Relaxed structures from a DFT study of these cases:
- a bilayer of GaSe-type Ga2SeTe (Te-Ga-Ga-Se from the bottom) on GaSe-type Ga2SeTe (Se-Ga-Ga-Te from the bottom) in AbbA BccB stacking; sites lettered from the bottom, anions in capitals
- a bilayer of GaSe-type Ga2SeTe (Te-Ga-Ga-Se from the bottom) on GaSe-type Ga2SeTe (Se-Ga-Ga-Te from the bottom) midway between AbbA BccB and AbbA CaaC stacking; sites lettered from the bottom, anions in capitals
- a bilayer of GaSe-type Ga2SeTe (Te-Ga-Ga-Se from the bottom) on GaSe-type Ga2SeTe (Se-Ga-Ga-Te from the bottom) in AbbA AbbA stacking; sites lettered from the bottom, anions in capitals
- a bilayer of GaSe-type Ga2SeTe (Te-Ga-Ga-Se from the bottom) on GaSe-type Ga2SeTe (Se-Ga-Ga-Te from the bottom) sliding from AbbA BccB to AbbA CaaC stacking; sites lettered from the bottom, anions in capitals
- a bilayer of GaSe-type Ga2SeTe (Te-Ga-Ga-Se from the bottom) on GaSe-type Ga2SeTe (Se-Ga-Ga-Te from the bottom) with its upper layer shifted 1/6 of the cell's long diagonal from AbbA AbbA stacking; sites lettered from the bottom, anions in capitals
- a bilayer of GaSe-type Ga2SeTe (Te-Ga-Ga-Se from the bottom) on GaSe-type Ga2SeTe (Se-Ga-Ga-Te from the bottom) with its upper layer shifted 5/12 of the cell's long diagonal from AbbA AbbA stacking; sites lettered from the bottom, anions in capitals

They can include metastable forms, forms that only their symmetry keeps from distorting, and reference structures, such as a clean host or a free molecule. Many lattices were held, and may come from another functional.

A free-standing sheet (2 Ga, 1 Se and 1 Te atoms), relaxed in r2SCAN+rVV10 with the lattice free:
4
Lattice="3.39 -1.9572 0 3.39 1.9572 0 0 0 19" pbc="T T F"
Se 0 0 7.074
Ga 2.26 0 8.165
Ga 2.26 0 10.594
Te 0 0 11.923

A free-standing sheet (4 Ga, 2 Se and 2 Te atoms), relaxed in r2SCAN+rVV10:
8
Lattice="3.39 -1.9572 0 3.39 1.9572 0 0 0 27" pbc="T T F"
Se 0 0 6.502
Ga 2.26 0 7.592
Ga 2.26 0 10.022
Te 0 0 11.353
Te 0 0 15.647
Ga 2.26 0 16.978
Ga 2.26 0 19.408
Se 0 0 20.498

A free-standing sheet (4 Ga, 2 Se and 2 Te atoms), relaxed in r2SCAN+rVV10 with the layers' lateral shift held:
8
Lattice="3.39 -1.9572 0 3.39 1.9572 0 0 0 27" pbc="T T F"
Se 0.015 0 6.649
Ga 2.275 0 7.739
Ga 2.247 0 10.168
Te 6.763 0 11.5
Te 1.147 0 15.5
Ga 3.402 0 16.832
Ga 3.375 0 19.261
Se 1.116 0 20.351

A free-standing sheet (4 Ga, 2 Se and 2 Te atoms), relaxed in r2SCAN+rVV10:
8
Lattice="3.39 -1.9572 0 3.39 1.9572 0 0 0 27" pbc="T T F"
Se 0 0 6.85
Ga 2.26 0 7.94
Ga 2.26 0 10.369
Te 0 0 11.7
Te 2.26 0 15.3
Ga 4.52 0 16.63
Ga 4.52 0 19.06
Se 2.26 0 20.15

A free-standing sheet (4 Ga, 2 Se and 2 Te atoms), relaxed in r2SCAN+rVV10 with the layers' lateral shift held:
8
Lattice="3.39 -1.9572 0 3.39 1.9572 0 0 0 27" pbc="T T F"
Se 6.77 0 6.816
Ga 2.249 0 7.906
Ga 2.27 0 10.335
Te 0.011 0 11.666
Te 2.817 0 15.335
Ga 5.08 0 16.665
Ga 5.091 0 19.094
Se 2.831 0 20.184

A free-standing sheet (4 Ga, 2 Se and 2 Te atoms), relaxed in r2SCAN+rVV10 with the layers' lateral shift held:
8
Lattice="3.39 -1.9572 0 3.39 1.9572 0 0 0 27" pbc="T T F"
Se 6.776 0 6.785
Ga 2.255 0 7.875
Ga 2.265 0 10.304
Te 0.003 0 11.635
Te 3.393 0 15.365
Ga 5.655 0 16.696
Ga 5.645 0 19.125
Se 3.386 0 20.215

A free-standing sheet (2 Ga, 1 Se and 1 Te atoms), relaxed in r2SCAN+rVV10:
4
Lattice="3.39 -1.9572 0 3.39 1.9572 0 0 0 27" pbc="T T F"
Se 0 0 11.076
Ga 2.26 0 12.166
Ga 2.26 0 14.595
Te 0 0 15.924

A free-standing sheet (2 Ga, 1 Se and 1 Te atoms), relaxed in r2SCAN+rVV10:
4
Lattice="3.3663 -1.9572 0 3.3663 1.9572 0 0 0 19" pbc="T T F"
Se 6.729 0 7.07
Ga 2.244 0 8.167
Ga 2.249 0 10.595
Te 6.731 0 11.93

A free-standing sheet (2 Ga, 1 Se and 1 Te atoms), relaxed in r2SCAN+rVV10:
4
Lattice="3.4137 -1.9572 0 3.4137 1.9572 0 0 0 19" pbc="T T F"
Se 0.003 0 7.082
Ga 2.275 0 8.166
Ga 2.272 0 10.596
Te 0.002 0 11.918

A free-standing sheet (2 Ga, 1 Se and 1 Te atoms), relaxed in rev-vdW-DF2 with the lattice free:
4
Lattice="3.4169 -1.9727 0 3.4169 1.9727 0 0 0 19" pbc="T T F"
Se 0 0 7.045
Ga 2.278 0 8.157
Ga 2.278 0 10.606
Te 0 0 11.954

A free-standing sheet (4 Ga, 2 Se and 2 Te atoms), relaxed in rev-vdW-DF2:
8
Lattice="3.4169 -1.9727 0 3.4169 1.9727 0 0 0 28" pbc="T T F"
Se 0 0 6.993
Ga 2.278 0 8.104
Ga 2.278 0 10.555
Te 0 0 11.905
Te 0 0 16.095
Ga 2.278 0 17.445
Ga 2.278 0 19.896
Se 0 0 21.007

A free-standing sheet (4 Ga, 2 Se and 2 Te atoms), relaxed in rev-vdW-DF2 with the layers' lateral shift held:
8
Lattice="3.4169 -1.9727 0 3.4169 1.9727 0 0 0 28" pbc="T T F"
Se 0.015 0 7.143
Ga 2.292 0 8.254
Ga 2.266 0 10.704
Te 6.817 0 12.055
Te 1.154 0 15.945
Ga 3.427 0 17.296
Ga 3.404 0 19.746
Se 1.126 0 20.857

A free-standing sheet (4 Ga, 2 Se and 2 Te atoms), relaxed in rev-vdW-DF2:
8
Lattice="3.4169 -1.9727 0 3.4169 1.9727 0 0 0 28" pbc="T T F"
Se 0 0 7.357
Ga 2.278 0 8.466
Ga 2.278 0 10.917
Te 0 0 12.268
Te 2.278 0 15.733
Ga 4.556 0 17.082
Ga 4.556 0 19.534
Se 2.278 0 20.643

A free-standing sheet (4 Ga, 2 Se and 2 Te atoms), relaxed in rev-vdW-DF2 with the layers' lateral shift held:
8
Lattice="3.4169 -1.9727 0 3.4169 1.9727 0 0 0 28" pbc="T T F"
Se 6.825 0 7.318
Ga 2.269 0 8.428
Ga 2.286 0 10.879
Te 0.009 0 12.23
Te 2.841 0 15.771
Ga 5.123 0 17.121
Ga 5.13 0 19.572
Se 2.852 0 20.682

A free-standing sheet (4 Ga, 2 Se and 2 Te atoms), relaxed in rev-vdW-DF2 with the layers' lateral shift held:
8
Lattice="3.4169 -1.9727 0 3.4169 1.9727 0 0 0 28" pbc="T T F"
Se 6.831 0 7.288
Ga 2.275 0 8.398
Ga 2.281 0 10.849
Te 0.001 0 12.199
Te 3.418 0 15.801
Ga 5.698 0 17.151
Ga 5.692 0 19.602
Se 3.414 0 20.712

A free-standing sheet (2 Ga, 1 Se and 1 Te atoms), relaxed in rev-vdW-DF2:
4
Lattice="3.4169 -1.9727 0 3.4169 1.9727 0 0 0 28" pbc="T T F"
Se 0 0 11.546
Ga 2.278 0 12.657
Ga 2.278 0 15.107
Te 0 0 16.454

A free-standing sheet (2 Ga, 1 Se and 1 Te atoms), relaxed in rev-vdW-DF2:
4
Lattice="3.3929 -1.9727 0 3.3929 1.9727 0 0 0 19" pbc="T T F"
Se 6.783 0 7.04
Ga 2.262 0 8.158
Ga 2.266 0 10.607
Te 6.784 0 11.96

A free-standing sheet (2 Ga, 1 Se and 1 Te atoms), relaxed in rev-vdW-DF2:
4
Lattice="3.4408 -1.9727 0 3.4408 1.9727 0 0 0 19" pbc="T T F"
Se 0.003 0 7.052
Ga 2.294 0 8.157
Ga 2.29 0 10.608
Te 0.002 0 11.948

A free-standing sheet (2 Ga, 1 Se and 1 Te atoms), relaxed in optB86b-vdW with the lattice free:
4
Lattice="3.4078 -1.9675 0 3.4078 1.9675 0 0 0 19" pbc="T T F"
Se 0 0 7.045
Ga 2.272 0 8.159
Ga 2.272 0 10.604
Te 0 0 11.954

A free-standing sheet (4 Ga, 2 Se and 2 Te atoms), relaxed in optB86b-vdW:
8
Lattice="3.4078 -1.9675 0 3.4078 1.9675 0 0 0 28" pbc="T T F"
Se 0 0 6.999
Ga 2.272 0 8.113
Ga 2.272 0 10.559
Te 0 0 11.912
Te 0 0 16.088
Ga 2.272 0 17.441
Ga 2.272 0 19.887
Se 0 0 21.001

A free-standing sheet (4 Ga, 2 Se and 2 Te atoms), relaxed in optB86b-vdW with the layers' lateral shift held:
8
Lattice="3.4078 -1.9675 0 3.4078 1.9675 0 0 0 28" pbc="T T F"
Se 0.015 0 7.146
Ga 2.286 0 8.259
Ga 2.26 0 10.704
Te 6.799 0 12.058
Te 1.152 0 15.942
Ga 3.418 0 17.296
Ga 3.395 0 19.741
Se 1.123 0 20.854

A free-standing sheet (4 Ga, 2 Se and 2 Te atoms), relaxed in optB86b-vdW:
8
Lattice="3.4078 -1.9675 0 3.4078 1.9675 0 0 0 28" pbc="T T F"
Se 0 0 7.357
Ga 2.272 0 8.469
Ga 2.272 0 10.915
Te 0 0 12.269
Te 2.272 0 15.732
Ga 4.544 0 17.084
Ga 4.544 0 19.53
Se 2.272 0 20.643

A free-standing sheet (4 Ga, 2 Se and 2 Te atoms), relaxed in optB86b-vdW with the layers' lateral shift held:
8
Lattice="3.4078 -1.9675 0 3.4078 1.9675 0 0 0 28" pbc="T T F"
Se 6.807 0 7.322
Ga 2.263 0 8.434
Ga 2.28 0 10.88
Te 0.009 0 12.233
Te 2.833 0 15.768
Ga 5.109 0 17.12
Ga 5.116 0 19.566
Se 2.844 0 20.678

A free-standing sheet (4 Ga, 2 Se and 2 Te atoms), relaxed in optB86b-vdW with the layers' lateral shift held:
8
Lattice="3.4078 -1.9675 0 3.4078 1.9675 0 0 0 28" pbc="T T F"
Se 6.813 0 7.29
Ga 2.269 0 8.403
Ga 2.275 0 10.849
Te 0.001 0 12.202
Te 3.409 0 15.798
Ga 5.683 0 17.151
Ga 5.677 0 19.597
Se 3.405 0 20.71

A free-standing sheet (2 Ga, 1 Se and 1 Te atoms), relaxed in optB86b-vdW:
4
Lattice="3.4078 -1.9675 0 3.4078 1.9675 0 0 0 28" pbc="T T F"
Se 0 0 11.546
Ga 2.272 0 12.66
Ga 2.272 0 15.104
Te 0 0 16.454

A free-standing sheet (2 Ga, 1 Se and 1 Te atoms), relaxed in optB86b-vdW:
4
Lattice="3.384 -1.9675 0 3.384 1.9675 0 0 0 19" pbc="T T F"
Se 6.765 0 7.04
Ga 2.256 0 8.16
Ga 2.26 0 10.604
Te 6.766 0 11.96

A free-standing sheet (2 Ga, 1 Se and 1 Te atoms), relaxed in optB86b-vdW:
4
Lattice="3.4317 -1.9675 0 3.4317 1.9675 0 0 0 19" pbc="T T F"
Se 0.003 0 7.052
Ga 2.288 0 8.159
Ga 2.283 0 10.605
Te 0.001 0 11.948

A free-standing sheet (2 Ga, 1 Se and 1 Te atoms), relaxed in LDA with the lattice free:
4
Lattice="3.3475 -1.9327 0 3.3475 1.9327 0 0 0 19" pbc="T T F"
Se 0 0 7.087
Ga 2.232 0 8.181
Ga 2.232 0 10.582
Te 0 0 11.912

A free-standing sheet (4 Ga, 2 Se and 2 Te atoms), relaxed in LDA:
8
Lattice="3.3475 -1.9327 0 3.3475 1.9327 0 0 0 27" pbc="T T F"
Se 0 0 6.595
Ga 2.232 0 7.688
Ga 2.232 0 10.089
Te 0 0 11.422
Te 0 0 15.578
Ga 2.232 0 16.911
Ga 2.232 0 19.312
Se 0 0 20.405

A free-standing sheet (4 Ga, 2 Se and 2 Te atoms), relaxed in LDA with the layers' lateral shift held:
8
Lattice="3.3475 -1.9327 0 3.3475 1.9327 0 0 0 27" pbc="T T F"
Se 0.011 0 6.747
Ga 2.243 0 7.84
Ga 2.222 0 10.241
Te 6.682 0 11.575
Te 1.127 0 15.425
Ga 3.355 0 16.759
Ga 3.339 0 19.16
Se 1.107 0 20.253

A free-standing sheet (4 Ga, 2 Se and 2 Te atoms), relaxed in LDA:
8
Lattice="3.3475 -1.9327 0 3.3475 1.9327 0 0 0 27" pbc="T T F"
Se 0 0 7.002
Ga 2.232 0 8.094
Ga 2.232 0 10.495
Te 0 0 11.831
Te 2.232 0 15.17
Ga 4.463 0 16.504
Ga 4.463 0 18.906
Se 2.232 0 19.998

A free-standing sheet (4 Ga, 2 Se and 2 Te atoms), relaxed in LDA with the layers' lateral shift held:
8
Lattice="3.3475 -1.9327 0 3.3475 1.9327 0 0 0 27" pbc="T T F"
Se 6.687 0 6.954
Ga 2.223 0 8.047
Ga 2.24 0 10.448
Te 0.009 0 11.783
Te 2.784 0 15.218
Ga 5.019 0 16.552
Ga 5.025 0 18.953
Se 2.794 0 20.046

A free-standing sheet (4 Ga, 2 Se and 2 Te atoms), relaxed in LDA with the layers' lateral shift held:
8
Lattice="3.3475 -1.9327 0 3.3475 1.9327 0 0 0 27" pbc="T T F"
Se 6.692 0 6.917
Ga 2.228 0 8.009
Ga 2.236 0 10.411
Te 0.003 0 11.746
Te 3.35 0 15.254
Ga 5.584 0 16.589
Ga 5.576 0 18.991
Se 3.344 0 20.083

A free-standing sheet (2 Ga, 1 Se and 1 Te atoms), relaxed in LDA:
4
Lattice="3.3475 -1.9327 0 3.3475 1.9327 0 0 0 27" pbc="T T F"
Se 0 0 11.088
Ga 2.232 0 12.182
Ga 2.232 0 14.582
Te 0 0 15.912

A free-standing sheet (2 Ga, 1 Se and 1 Te atoms), relaxed in LDA:
4
Lattice="3.3241 -1.9327 0 3.3241 1.9327 0 0 0 19" pbc="T T F"
Se 6.645 0 7.082
Ga 2.216 0 8.182
Ga 2.22 0 10.582
Te 6.647 0 11.919

A free-standing sheet (2 Ga, 1 Se and 1 Te atoms), relaxed in LDA:
4
Lattice="3.3709 -1.9327 0 3.3709 1.9327 0 0 0 19" pbc="T T F"
Se 0.003 0 7.094
Ga 2.247 0 8.182
Ga 2.243 0 10.582
Te 0.001 0 11.906

A free-standing sheet (4 Ga, 2 Se and 2 Te atoms), relaxed in r2SCAN+rVV10 with the layers' lateral shift held:
8
Lattice="3.39 -1.9572 0 3.39 1.9572 0 0 0 27" pbc="T T F"
Se 3.389 1.944 6.73
Ga 2.258 -0.013 7.82
Ga 2.262 0.011 10.249
Te 3.391 -1.942 11.58
Te 3.391 0.474 15.42
Ga 5.652 0.479 16.751
Ga 5.648 0.502 19.18
Se 3.389 0.502 20.27
